First-principles data

formula	symmetry	system	functional	remark	result	measured
Cs2CaH2Cl2	P4/mmm	-	r2SCAN+D3(BJ)	-	ΔE_f -1.5 eV atom⁻¹	-
HgMg₂Se₃	P-3m1	-	RPBE	doubtful: the gap is so narrow that the bands may be crossed or inverted	calculated minimum direct energy gap 0.702 eV	-
CaAl2	I4/mmm	-	AM05	-	lowest ω_opt(Γ) (< 0 if imaginary) 178.5 cm^-1	-
ZrSi₂N₄	Pm	-3.6% [010] uniaxial strain	DFT-r2SCAN	doubtful: the k-points may have missed a band edge, or a crossing of bands	average electron effective mass 1.07 m₀	-
CuSbBiS	P4/nmm	external pressure of 3 GPa	DFT-r2SCAN	-	atomic volume 22 Å³/atom	-
Cu2V2O7	C2/m	-	PET-OMat-S (machine-learned potential)	-	lowest ω_opt(Γ) (< 0 if imaginary) 35.48 cm^-1	-
GeSi3	P3m1	-	PET-MAD-S 1.6 (machine-learned potential)	-	incompressibility 84 GPa	-
TaO₂F	P4/mmm	-1.2% [001] uniaxial strain	DFT-PBE	-	length of lattice vector a 3.889 Å; unit-cell edge length c 4.059 Å; density ρ 6.273 g/cm3; ⟨d_NN⟩ 1.966 Å; shortest F–X distance (X in the first shell) 2.030 Å; distance from fluorine to the furthest atom in its first coordination sphere 2.030 Å	-
HfZrN₂	P4/mmm	-	DFT-PBEsol	-	electronic density of states near the Fermi level (within about 0.2 eV) 0.299 states/eV per atom; avg. Fermi velocity v_F 10.44 10⁵ m/s; Hill shear modulus 168.6 GPa; VRH Young's modulus 421.2 GPa; C11 501.0 GPa; C12 237.3 GPa	-
Nb₃Te₄	P6₃/m	-	DFT-PBEsol	-	C33 139.3 GPa; C44 61.73 GPa; Hill-averaged Poisson ratio 0.238; longitudinal wave speed c_L in a polycrystal 4.145 km/s; transverse wave speed c_T in a polycrystalline solid 2.430 km/s; θ_D from the mean sound velocity 273.4 K	-
SnSi3	P-4m2	+2% biaxial strain in the (110) plane, other dimensions held	DFT-HSE06	-	calculated minimum direct energy gap 1.039 eV	-
TiNb5N6	R32	-	DFT-r2SCAN	-	atomic volume 10 Å³/atom	-
rutile TiO2	P42/mnm	-3% biaxial strain in the (001) plane	GW (G0W0 from PBE)	-	calculated minimum direct energy gap 3.260 eV	unstrained TiO2 (rutile, P42/mnm): smallest direct gap 3.2 eV
AgCu₂Al	P-6m2	-	DFT (LDA)	-	atomic volume 13 Å³/atom	-
Y3ScAl2N6	Pmmm	-	DFT-PBEsol	-	atomic volume 12 Å³/atom	-
Zr3GeO8	Pmm2	-	revPBE	doubtful	direction-averaged hole mass m_h (harmonic mean) 2.171 m₀	-